Calculated properties

## wurtzite Zn0.67Mg0.33O alloyed with Be at 4.17% of the cation sites, stress-free, one quasi-random Zn30Mg16Be2O48 cell
r²SCAN+rVV10 results
remark: not checked against measurements
electromechanical coupling kt²: 12.4 %

## α-Al2O3, C incorporated on the Al sublattice complexed with La incorporated on the Al sublattice, charge -2, spin 1/2, about C1 symmetry, nucleus: O with 1 C at 1.43 Å and 3 Al at 1.89 to 2.07 Å, 1.43 Å from the atom with the most spin
HSE06 results
principal ¹⁷O hyperfine value (smallest in size): -2.11 MHz
principal ¹⁷O hyperfine value (middle in size): -3.70 MHz
principal ¹⁷O hyperfine value (largest in size): -32.6 MHz
core-polarization part of the isotropic ¹⁷O hyperfine coupling: 5.83 MHz

## a parallel bilayer of CdCl2 on SnSe2 midway between AbC AbC and AbC BcA stacking, sites lettered from the bottom, anions in capitals, strained to a common lattice
optB86b-vdW results
remark: not checked against measurements; sensitive to the choice of valence shells
energy relative to AbC AbC stacking: 15.38 meV per unit cell
interlayer spacing between the facing atomic planes: 3.200 Å

## monoclinic ZrO2 (P21/c), Ga on Zr's site next to a vacancy of O, charge -2, spin 1/2, on the O site with 3 Zr at a mean 2.09 Å, about C1 symmetry
DD-PBE0 on HSE06 geometries results
net spin on all the Ga atoms: 0.06 electrons
net spin on all the O atoms: 0.29 electrons
net spin on all the Zr atoms: 0.65 electrons

## wurtzite AlN (#186), C incorporated on the N sublattice, charge +5, C relaxed off the site, like an interstitial beside a vacancy, no free-carrier scattering, 1e20 defects/cm³, 300 K, relaxation-time approximation
r²SCAN + T-matrix and Boltzmann transport results
remark: this method missed its lab check on dopants that give free carriers; the defect's scattering is probably a little low
phonon frequency (below which 50% of the heat is carried): 2.4 THz
phonon mean free path (below which 50% of the heat is carried): 680 nm

## a-In–Ga–Zn–O with cation ratio In:Ga:Zn = 3:2:1, O atom (of a hydroxyl; neighbours Ga at 1.97 Å (which has 5 O), In at 2.22 Å (6 O), In at 2.47 Å (6 O); H at 0.975 Å; 0.97 Å from the defect) at interstitial H (charge +1; as a hydroxyl; nearest metals Ga at 2.4 Å, In at 2.6 Å, Ga at 2.7 Å, Ga at 2.7 Å and In at 3.2 Å), 1 eV broadening, energy scale calibrated to ZnO's measured peak
r²SCAN with a full core hole results
remark: such values missed their lab check; a learned potential made the glass
onset of the O K-edge absorption (where the cross-section reaches 0.25 Mb): 533.61 eV
centroid of the O K-edge absorption (over 528 to 548 eV): 539.47 eV
peak energy of the O K-edge absorption (1st of 2 peaks): 537.1 eV
peak energy of the O K-edge absorption (2nd of 2 peaks): 540.1 eV

## aqueous cleavage of the Si-Si bond of SiH2-SiH2 in the ring SiH2(SiH2)4 (a cluster model of amorphous silicon) by HF, 3 further explicit waters, etchant at 1 mol/L, direct path with no adduct
r²SCAN-D4/SMD//B3LYP-D4 results
remark: this method missed its lab check; the change with temperature is unreliable
log10 of the Eyring rate per bond in s⁻¹ (80 °C, 1 mol/L of etchant): -3.7

## a-Si2N2O, reaction Si-N + CH3OH → Si-OCH3 + H-N of one molecule with one Si-N bond, at one 1.72 Å bond picked as typical, with the attacked Si bonded to 4 N, and the leaving N to 3 Si at angles of 118° and 128° to the bond
transition-state theory on r²SCAN+rVV10 results
remark: not checked against measurements; a learned potential made the glass; other bonds change too; may be several orders of magnitude too high; the attacked bond doesn't fully break; no tunnelling or back reaction
log10 of the rate constant in s⁻¹ (once the molecule is beside the bond, 25 °C): 3.9
log10 of the rate per bond in s⁻¹ (in equilibrium with the gas at 1 bar, 25 °C): -54.4